Computed values

Crystal	System	Theory	Remark	Quadrupole coupling C_Q of ⁶⁷Zn [MHz]
amorphous InGaZnO4 of low density (5.53 g/cm³)	Zn atom (bonded to 3 O at 1.87 to 1.93 Å), defect-free, quenched sample 3	LAK on r2SCAN geometries	such values missed their lab check; a learned potential made the glass	53.8